{"compound": "K2Na2OI2", "space_group": "I4/mmm", "system": "+1.8% shear strain between [100] and [001]", "method": "DFT-r2SCAN", "⟨d_NN⟩ [Å]": 2.597, "shortest bond length from Na to its first coordination sphere [Å]": 2.220, "maximum distance from Na to its first-shell neighbors [Å]": 2.220}
{"compound": "ordered Hf0.25Ti1.75N", "space_group": "No. 44", "system": "sheared by +1.5% between the [010] and [001] axes", "method": "DFT-PBEsol", "⟨d_NN⟩ [Å]": 2.059, "shortest bond length from N to its first coordination sphere [Å]": 2.032, "maximum distance from N to its first-shell neighbors [Å]": 2.166}
{"compound": "MgSn2O3", "space_group": "Cmc21", "system": "on the lattice of MgZn2O3", "method": "DFT-PBEsol", "⟨d_NN⟩ [Å]": 1.936, "⟨d⟩ from the Sn site to its 4 NNs [Å]": 2.155}
{"compound": "SnPtS2Se2", "space_group": "P3m1", "system": "+3.38% shear strain between [11-20] and [0001]", "method": "PBE+D3(BJ)", "⟨d_NN⟩ [Å]": 2.537, "shortest bond length from S to its first coordination sphere [Å]": 2.435, "maximum distance from S to its first-shell neighbors [Å]": 2.622}
{"compound": "CdGa2O4", "space_group": "No. 9", "system": "lattice parameters set to PbGa2O4 values", "method": "DFT-PBEsol", "⟨d_NN⟩ [Å]": 1.897, "⟨d⟩ from the Cd site to its 5 NNs [Å]": 2.418}
{"compound": "N2SiZn", "space_group": "No. 156", "system": "sheared by +2.25% between the [11-20] and [1-100] axes", "method": "DFT-PBE", "⟨d_NN⟩ [Å]": 1.791, "shortest bond length from Zn to its first coordination sphere [Å]": 1.954, "maximum distance from Zn to its first-shell neighbors [Å]": 2.118}
{"compound": "O2Th", "space_group": "No. 225", "system": "sheared by +5.4% between the [001] and [110] axes", "method": "DFT-r2SCAN", "⟨d_NN⟩ [Å]": 2.376, "shortest bond length from O to its first coordination sphere [Å]": 2.376, "maximum distance from O to its first-shell neighbors [Å]": 2.478}
{"compound": "CdCuSSe", "space_group": "No. 160", "system": "lattice parameters set to CdMnSSe values", "method": "DFT-PBEsol", "⟨d_NN⟩ [Å]": 2.604, "⟨d⟩ from the Cu site to its 6 NNs [Å]": 2.573}
{"compound": "C4Hf3W", "space_group": "No. 221", "system": "lattice parameters set to Nb3WC4 values", "method": "DFT-PBEsol", "⟨d_NN⟩ [Å]": 2.209, "⟨d⟩ from the Hf site to its 6 NNs [Å]": 2.209}
{"compound": "Ni2MnIn", "space_group": "Fm-3m", "system": "-2.4% biaxial strain in the (001) plane, other dimensions held", "method": "DFT-PBE", "⟨d_NN⟩ [Å]": 2.578, "shortest bond length from In to its first coordination sphere [Å]": 2.578, "maximum distance from In to its first-shell neighbors [Å]": 2.578}
{"compound": "RuSi2", "space_group": "No. 225", "system": "lattice parameters set to NiSi2 values", "method": "DFT-PBE", "⟨d_NN⟩ [Å]": 2.360, "⟨d⟩ from the Ru site to its 8 NNs [Å]": 2.360}
{"compound": "BiS3Sb", "system": "two-dimensional crystal", "method": "DFT-PBEsol", "⟨d_NN⟩ [Å]": 2.724, "geometric thickness (center to center of the outermost atoms) [Å]": 6.534, "unit cell dimension a [Å]": 3.924, "average first-shell bond length around the S site [Å]": 2.798}
{"compound": "ordered AgGaS0.5Se1.5", "space_group": "No. 156", "system": "lattice parameters set to In2Ga2SSe3 values", "method": "PBE+D3(BJ)", "⟨d_NN⟩ [Å]": 2.474, "⟨d⟩ from the Ag site to its 4 NNs [Å]": 2.578}
{"compound": "CSi3", "space_group": "No. 160", "system": "lattice parameters set to Ge3C values", "method": "DFT-PBE", "⟨d_NN⟩ [Å]": 2.135, "average first-shell bond length around the Si site [Å]": 2.271}
{"compound": "CuIn2P", "space_group": "No. 63", "system": "lattice parameters set to Na2CuP values", "method": "DFT-PBEsol", "⟨d_NN⟩ [Å]": 2.580, "⟨d⟩ from the In site to its 13 NNs [Å]": 3.145}
{"compound": "Al2O5Zn2", "space_group": "No. 194", "system": "-3% biaxial strain in (10-10), no Poisson relaxation", "method": "DFT-PBEsol", "⟨d_NN⟩ [Å]": 1.870, "shortest bond length from Zn to its first coordination sphere [Å]": 1.901, "maximum distance from Zn to its first-shell neighbors [Å]": 1.912}
{"compound": "Pt2ScV", "space_group": "No. 38", "system": "lattice parameters set to ScTaPt2 values", "method": "DFT-PBEsol", "⟨d_NN⟩ [Å]": 2.712, "⟨d⟩ from the V site to its 9 NNs [Å]": 2.789}
{"compound": "ordered TiSi0.625Ge0.375", "space_group": "No. 10", "system": "uniaxial ε_[001] = +3%, ε_⊥ = 0", "method": "DFT-PBEsol", "⟨d_NN⟩ [Å]": 2.643, "shortest bond length from Si to its first coordination sphere [Å]": 2.609, "maximum distance from Si to its first-shell neighbors [Å]": 3.057}
{"compound": "C6Ge5Pb", "space_group": "No. 156", "system": "lattice parameters set to PbSi5C6 values", "method": "DFT-PBEsol", "⟨d_NN⟩ [Å]": 1.926, "⟨d⟩ from the Ge site to its 4 NNs [Å]": 1.931}
{"compound": "AlSe2TaTe2", "system": "two-dimensional crystal, ε_xx = +3%, other strain components zero, x ∥ shortest lattice vector", "method": "DFT-PBEsol", "⟨d_NN⟩ [Å]": 2.612, "geometric thickness (center to center of the outermost atoms) [Å]": 3.385, "shortest bond length from Te to its first coordination sphere [Å]": 2.775, "maximum distance from Te to its first-shell neighbors [Å]": 2.923}
{"compound": "AsBiGa3P", "space_group": "No. 44", "system": "lattice parameters set to In3PAsBi values", "method": "DFT-PBEsol", "⟨d_NN⟩ [Å]": 2.659, "⟨d⟩ from the Ga site to its 4 NNs [Å]": 2.700}
{"compound": "Ge2Hf2IP", "space_group": "No. 99", "system": "lattice parameters set to Hf2Si2PI values", "method": "DFT-PBE", "⟨d_NN⟩ [Å]": 2.691, "⟨d⟩ from the Ge site to its 8 NNs [Å]": 2.678}
{"compound": "33R-CSi", "system": "uniaxial ε_[1-100] = -3%, ε_⊥ = 0", "method": "DFT (LDA)", "⟨d_NN⟩ [Å]": 1.846, "shortest bond length from Si to its first coordination sphere [Å]": 1.846, "maximum distance from Si to its first-shell neighbors [Å]": 1.878}
{"compound": "ordered Ga0.25Al0.75P0.75As0.25", "space_group": "No. 160", "system": "uniaxial ε_[0001] = +2.4%, ε_⊥ = 0", "method": "DFT (LDA)", "⟨d_NN⟩ [Å]": 2.384, "shortest bond length from Al to its first coordination sphere [Å]": 2.378, "maximum distance from Al to its first-shell neighbors [Å]": 2.477}